We ran r²SCAN on a 3C-SiC crystal (F-43m) with 3.0×10²¹ antimony atoms per cubic centimeter incorporated on 6.25% of its silicon sites (neutral dopants on a regular lattice, r2SCAN cell of the dopant-free crystal) (remark: not checked against measurements) and found that its change in the Fermi level's height above the CBM on including SOC (rigid bands of the undoped host filled with as many electrons) is 0.000 eV.